DFT results

Calculations on triclinic Cd1 O7 Sn3 (010) (space group P-1, No. 2) with DFT-r2SCAN yield a surface energy of 1.1 J/m2.